Simulation summary

α-titanium nitride bromide / r2SCAN+D3(BJ) / lowest optical phonon frequency at Γ (imaginary shown as negative): 73.42 1/cm / average lattice thermal conductivity at 300 K: 11.51 W m⁻¹ K⁻¹ / orientation-averaged phonon thermal conductivity at 300 K for isotopically pure material: 11.71 W m⁻¹ K⁻¹
Pt3S2Se3Te (Cm, no. 8), -3% uniaxial strain along [010] / rVV10 / lowest optical phonon frequency at Γ (imaginary shown as negative): 63.90 1/cm